Calculated properties

## SnAuBa, film with its surfaces parallel to the (11-20) planes, approximately 12 Å thick, with Pb on the outermost Sn sites
HSE06 hybrid DFT results
work function: 3.55 eV

## Nb<sub>3</sub>TiC<sub>2</sub>Sn<sub>2</sub> (space group P3m1, no. 156), neutral Ti antisite on the Nb site (site 3 of 3), simulation box of 32 atoms
MS1 results
density of states within about 0.4 eV of the Fermi level: 0.507 states/eV per atom

## MgZr2Ir3 (space group P4/mmm)
PET-OMat-S (machine-learned potential) results
volume: 17.3 Å³ per atom

## Ti<sub>2</sub>Hf<sub>2</sub>P<sub>5</sub> (space group C2/m, no. 12)
PET-MAD-S 1.6 (machine-learned potential) results
shear modulus (Hill average): 82.09 GPa
Young's modulus (Hill average): 196.4 GPa
highest zone-centre vibration of the computed cell: 391.2 cm⁻¹
energy of mixing from Ti4P5 and Hf4P5 in the I4/m structure: 5.497 meV/atom
Poisson's ratio (Hill average): 0.197
longitudinal speed of sound in a polycrystal: 5.897 km/s

## Os<sub>4</sub>YLa (space group F-43m, no. 216), neutral La vacancy, 48-site supercell, all Δμ = 0 relative to the elemental phases
MS-B86bl results
remark: doubtful: it includes the strain energy of another functional's geometry
defect formation energy: 3.70 eV

## SiGe (0 0 1) surface (space group Pnnm, no. 58), 7.9 Å thick hydrogen-passivated film
HSE06 hybrid DFT results
distance between the film's outermost nuclei other than H: 5.841 Å
shortest distance between two atoms other than H: 2.337 Å

## La<sub>2</sub>MgP<sub>2</sub>, film with its surfaces parallel to the (100) planes, thickness ≈ 12 Å, indices referred to the ordered cell, Sc substituted for the outermost La
DFT (PBEsol) results
mean distance to the nearest neighbour: 2.640 Å
height between the outermost atoms: 9.151 Å
distance from a replaced site to the nearest atom of the rest of the film: 2.595 Å

## Rh<sub>5</sub>Ir<sub>3</sub> (1 1 0) surface (space group P4/mmm, no. 123), d<sub>slab</sub> = 3.8 Å
HSE06 hybrid DFT results
remark: doubtful: it includes the strain energy of another functional's geometry
surface energy: 2.89 J/m²